ordered AlSb0.75As0.25 [No. 160] by DFT-PBEsol → cell volume per atom 27.7 Å³/atom
zinc-blende GaP [F-43m], at 1 GPa by PBE+D3 (remark: doubtful) → electron effective mass 0.32 m_e; vs experiment: GaP (F-43m): electron mass 0.25 m_e (n-type, cyclotron mass, B along [100], pulsed-field cyclotron resonance)